PBEsol run on Li2La2Si2Ge [Cmc21] finished: average distance between Si and its 3 nearest neighbours = 2.570 Å